Computed values

r2SCAN predicts that CuAuGa2O4 (space group P-6m2) has a static dielectric constant of 11.